Calculated properties

crystal & case & theory & remark & result \\
\hline
aq. reaction producing HF + SiF$_3$(OOH) from SiF$_4$ + H$_2$O$_2$ & undissociated molecules at 1 mol/L in pure water, no explicit solvent & PBE0-D3(BJ)/SMD//B3LYP-D4 & checked against only a few measurements; the continuum hydrates HF too weakly & Gibbs free energy of reaction at 25 °C 53.5 kJ mol⁻¹ \\
aq. reaction producing SiH$_3$(OH) + SiF(OH)(OSiH$_3$)$_2$ from HF + Si(OH)(OSiH$_3$)$_3$ & undissociated molecules at 1 mol/L in pure water, no explicit solvent & ωB97M-V/SMD//B3LYP-D4 & checked against only a few measurements; the continuum hydrates HF too weakly & Gibbs free energy of reaction at 25 °C -27.0 kJ mol⁻¹; E$_{el}$(products) − E$_{el}$(reactants) -20.9 kJ mol⁻¹ \\
Si(OH)(CH$_3$)$_2$(OSi(OH)$_3$) + H$_2$O → Si(OH)$_2$(CH$_3$)$_2$ + Si(OH)$_4$ (in water) & undissociated molecules at 1 mol/L in pure water, no explicit solvent & r²SCAN-D4/SMD//B3LYP-D4 & checked against only a few measurements & Gibbs free energy of reaction at 25 °C 2.8 kJ mol⁻¹ \\
the aqueous reaction CH3C(O)OOH + SiH(SiH3)2(SiH2OH) → CH3COOH + SiH(SiH3)2(OSiH2OH) & undissociated molecules at 1 mol/L in pure water, no explicit solvent & ωB97M-V/C-PCM//B3LYP-D4 & checked against only a few measurements & Gibbs free energy of reaction at 25 °C -514.8 kJ mol⁻¹ \\
aqueous reaction H2O + [B(OH)3(OSiH3)]⁻ → [B(OH)4]⁻ + SiH3(OH) & undissociated molecules at 1 mol/L in pure water, no explicit solvent & DLPNO-CCSD(T)/CBS//B3LYP-D4 plus ωB97M-V/SMD solvation & checked against only a few measurements & Gibbs free energy of reaction at 25 °C 7.4 kJ mol⁻¹ \\
SiF$_2$(OSiH$_3$)$_2$ + H$_3$PO$_4$ = SiF$_2$(OSiH$_3$)(OP(O)(OH)$_2$) + SiH$_3$(OH) (aqueous, forward reaction) & undissociated molecules at 1 mol/L in pure water, no explicit solvent & DLPNO-CCSD(T)/CBS//B3LYP-D4 plus ωB97M-V/SMD solvation & checked against only a few measurements & Gibbs free energy of reaction at 25 °C 23.3 kJ mol⁻¹ \\
the aqueous reaction H2O + GeH(GeH3)2(SiH3) → GeH4 + GeH(OH)(GeH3)(SiH3) & undissociated molecules at 1 mol/L in pure water, no explicit solvent & ωB97M-V/SMD//B3LYP-D4 & checked against only a few measurements & Gibbs free energy of reaction at 25 °C 17.9 kJ mol⁻¹; E$_{el}$(products) − E$_{el}$(reactants) 37.8 kJ mol⁻¹ \\
aq. reaction producing H$_2$ + Ge(OH)$_2$(SiH$_3$)$_2$ from H$_2$O + GeH(OH)(SiH$_3$)$_2$ & undissociated molecules at 1 mol/L in pure water, no explicit solvent & LC-ωPBE-D3(BJ)/SMD//B3LYP-D4 & checked against only a few measurements & Gibbs free energy of reaction at 25 °C -10.8 kJ mol⁻¹ \\